Simulation summary

c-BN(001) covered by ZrNi
functional: r2SCAN with HSE06 band edges
remark: this method failed its lab check
barrier height Φ_Bn: 3.37 eV
barrier height Φ_Bp: 2.41 eV